Simulation summary

2H-molybdenum diselenide in P6_3/mmc, interstitial arsenic atom (As_i) by r2SCAN+rVV10 (remark: the spin is unsure; a lower state may be missing) -> number of unpaired spins in charge state +3 0.0, number of unpaired spins in charge state +2 1, number of unpaired spins in charge state -1 0.0, μ_As in the PAW sphere at defect charge state q = +2 0.25 Bohr magnetons
sellaite (magnesium fluoride), tin substituting for magnesium (Sn_Mg) by DFT (r2SCAN) -> number of unpaired spins in charge state +2 0.0, number of unpaired spins in charge state +1 1, number of unpaired spins in charge state 0 0.0, number of unpaired spins in charge state -1 1, μ_Sn in the PAW sphere at defect charge state q = +1 0.46 Bohr magnetons, μ_Sn in the PAW sphere at defect charge state q = -1 0.35 Bohr magnetons
gallium arsenide, copper substituting for gallium (Cu_Ga) by DFT (r2SCAN) (remark: the spin is unsure) -> number of unpaired spins in charge state -1 1, number of unpaired spins in charge state -2 0.0, μ_Cu in the PAW sphere at defect charge state q = -1 0.17 Bohr magnetons
2H-WSe2 in P63/mmc, interstitial Fe by r2SCAN+rVV10 (remark: a lower state may be missing) -> number of unpaired spins in charge state +1 3, number of unpaired spins in charge state 0 2, number of unpaired spins in charge state -1 1, μ_Fe in the PAW sphere at defect charge state q = +1 2.53 Bohr magnetons, μ_Fe in the PAW sphere at defect charge state q = 0 1.96 Bohr magnetons, μ_Fe in the PAW sphere at defect charge state q = -1 1.70 Bohr magnetons
magnesium oxide, indium substituting for magnesium (In_Mg) by DFT (r2SCAN) -> number of unpaired spins in charge state +1 0.0, number of unpaired spins in charge state 0 1
tetragonal germania, arsenic substituting for germanium (As_Ge) by DFT (r2SCAN) -> number of unpaired spins in charge state +1 0.0, number of unpaired spins in charge state 0 1
AsGeSe in Pnna, interstitial ruthenium atom (Ru_i) by r2SCAN+rVV10 (remark: the spin is unsure; a lower state may be missing; the guest may have taken a host atom's site) -> number of unpaired spins in charge state -2 0.0
gallium nitride, iron substituting for gallium (Fe_Ga) by DFT (r2SCAN) -> number of unpaired spins in charge state +2 3, number of unpaired spins in charge state +1 4, number of unpaired spins in charge state 0 5, number of unpaired spins in charge state -1 4, μ_Fe in the PAW sphere at defect charge state q = +2 2.82 Bohr magnetons, μ_Fe in the PAW sphere at defect charge state q = +1 3.47 Bohr magnetons
C in Fd-3m, interstitial Ru by DFT (r2SCAN) (remark: the spin is unsure; a lower state may be missing) -> number of unpaired spins in charge state +2 0.0, number of unpaired spins in charge state +1 1, number of unpaired spins in charge state -1 1, μ_Ru in the PAW sphere at defect charge state q = +1 0.43 Bohr magnetons, μ_Ru in the PAW sphere at defect charge state q = -1 0.12 Bohr magnetons
HZO in Cmmm, scandium substituting for hafnium (Sc_Hf) by DFT (r2SCAN) -> number of unpaired spins in charge state 0 1, number of unpaired spins in charge state -1 0.0
α-Ga2O3 in R-3c, Na on Ga's site by DFT (r2SCAN) -> number of unpaired spins in charge state +2 0.0, number of unpaired spins in charge state -1 1, number of unpaired spins in charge state -2 0.0
aluminum antimonide, interstitial boron atom (B_i) by r2SCAN+rVV10 (remark: the spin is unsure; a lower state may be missing; the guest may have taken a host atom's site) -> number of unpaired spins in charge state +1 0.0
alpha-silicon nitride in P31c, bismuth substituting for silicon (Bi_Si), substitutional on Wyckoff letter c (multiplicity 6), nitrogen coordination number 4, mean neighbour distance 1.74 Å by DFT (r2SCAN) -> number of unpaired spins in charge state +1 0.0, number of unpaired spins in charge state 0 1, number of unpaired spins in charge state -1 0.0, number of unpaired spins in charge state -3 0.0, number of unpaired spins in charge state -4 1, number of unpaired spins in charge state -5 0.0
anosovite-type tantalum(V) nitride, phosphorus substituting for tantalum (P_Ta), site 8f (6 × N, mean bond length 2.09 Å) by DFT (r2SCAN) -> number of unpaired spins in charge state +4 0.0, number of unpaired spins in charge state +3 1, number of unpaired spins in charge state +2 0.0, number of unpaired spins in charge state 0 0.0
YAG (YAG), tantalum substituting for yttrium (Ta_Y) by DFT (r2SCAN) (remark: the spin is unsure) -> number of unpaired spins in charge state +2 0.0, number of unpaired spins in charge state +1 1, number of unpaired spins in charge state 0 2, number of unpaired spins in charge state -1 1, μ_Ta in the PAW sphere at defect charge state q = +1 0.73 Bohr magnetons, μ_Ta in the PAW sphere at defect charge state q = 0 1.40 Bohr magnetons
Al7BN8 in Cm, tantalum substituting for aluminum (Ta_Al), ordered alloy, Wyckoff position 4b, coordinated by 4 N at an average distance of 1.90 Å by DFT (r2SCAN) (remark: the spin is unsure) -> number of unpaired spins in charge state +2 0.0, number of unpaired spins in charge state +1 1, number of unpaired spins in charge state 0 0.0, number of unpaired spins in charge state -1 1, number of unpaired spins in charge state -3 1, μ_Ta in the PAW sphere at defect charge state q = +1 0.47 Bohr magnetons
gallium phosphide, nickel substituting for gallium (Ni_Ga) by DFT (r2SCAN) -> number of unpaired spins in charge state 0 3, number of unpaired spins in charge state -1 2, number of unpaired spins in charge state -2 1, number of unpaired spins in charge state -3 0.0, μ_Ni in the PAW sphere at defect charge state q = 0 1.27 Bohr magnetons, μ_Ni in the PAW sphere at defect charge state q = -1 1.08 Bohr magnetons
trigonal yttrium oxyfluoride, interstitial carbon atom (C_i) by DFT (r2SCAN) (remark: the spin is unsure; a lower state may be missing) -> number of unpaired spins in charge state +4 0.0, number of unpaired spins in charge state +2 0.0, number of unpaired spins in charge state +1 1, number of unpaired spins in charge state 0 0.0, μ_C in the PAW sphere at defect charge state q = +1 0.35 Bohr magnetons
zinc-blende BP in F-43m, interstitial F by DFT (r2SCAN) (remark: the spin is unsure; a lower state may be missing) -> number of unpaired spins in charge state +1 0.0, number of unpaired spins in charge state 0 1, number of unpaired spins in charge state -1 0.0, μ_F in the PAW sphere at defect charge state q = 0 0.04 Bohr magnetons
cubic yttria in Ia-3, strontium substituting for yttrium (Sr_Y), lattice site of multiplicity 8 and Wyckoff letter a, bonded to 6 O, bond lengths averaging 2.28 Å by DFT (r2SCAN) -> number of unpaired spins in charge state 0 1, number of unpaired spins in charge state -1 0.0
rutile tin dioxide in P4_2/mnm, manganese substituting for tin (Mn_Sn) by DFT (r2SCAN) -> number of unpaired spins in charge state 0 3, μ_Mn in the PAW sphere at defect charge state q = 0 2.88 Bohr magnetons
2H-tungsten disulfide, barium substituting for tungsten (Ba_W) by r2SCAN+rVV10 (remark: the spin is unsure) -> number of unpaired spins in charge state +1 1, number of unpaired spins in charge state -1 1, μ_Ba in the PAW sphere at defect charge state q = +1 0.01 Bohr magnetons, μ_Ba in the PAW sphere at defect charge state q = -1 0.02 Bohr magnetons
Si2ON2 in Cmc21, interstitial Al by DFT (r2SCAN) (remark: the spin is unsure; a lower state may be missing; the guest may have taken a host atom's site) -> number of unpaired spins in charge state 0 1, number of unpaired spins in charge state -1 0.0, μ_Al in the PAW sphere at defect charge state q = 0 0.00 Bohr magnetons
monoclinic arsenic selenide in P2_1/c, interstitial tungsten atom (W_i) by r2SCAN+rVV10 (remark: the spin is unsure; a lower state may be missing) -> number of unpaired spins in charge state +3 3, number of unpaired spins in charge state +2 0.0, number of unpaired spins in charge state +1 1, number of unpaired spins in charge state 0 0.0, number of unpaired spins in charge state -2 0.0, μ_W in the PAW sphere at defect charge state q = +3 2.19 Bohr magnetons